First-principles data

the InCl(OH) + Cl channel of gas-phase InCl2(OH) dissociation was studied in ωB97M-V//ωB97X-D3(BJ) (remark: not checked against measurements), where its bond cleavage energy at 0 K equals 3.74 eV.
Within r²SCAN, an In atom (bonded to 6 O at 2.15 to 2.30 Å) in amorphous indium gallium zinc oxide with an atomic ratio of In:Ga:Zn = 3:1:2 (defect-free, quenched sample 3) (remark: such values missed their lab check, which had only other elements; a learned potential made the glass) is found to have a ¹¹⁵In quadrupolar coupling constant C_Q of 149 MHz and a quadrupolar asymmetry parameter ηQ of 0.43.
Within r²SCAN with semicore states, a Zn atom (bonded to 4 O at 1.94 to 2.02 Å) (the higher in coupling of 2 such) in amorphous In-Ga-Zn oxide (In:Ga:Zn = 1:1:2) (defect-free, quenched sample 1) (remark: such values missed their lab check; a learned potential made the glass) is found to have a QCC C_Q for Zn-67 of 22.3 MHz.
Within r²SCAN+rVV10, an unsupported (011) nanosheet comprising 8 cationic layers of orthorhombic Pca21-ZrO2 (polar axis c, with 4 H2O taken up on each face and 1 × (H⁺ taken off on the positive face and H⁺ added on the negative face) per 38 Å² cell) (remark: not checked against measurements) is found to have a surface energy (mean of both faces, relative to the crystal and free H2O at 0 K) of -0.44 J m-2, an E_rel w.r.t. monoclinic P21/c bulk and H2O(g) at 0 K of -96.4 meV per cation and an E_rel of the parent crystal (reference: bulk monoclinic P21/c) of 34.8 meV per cation.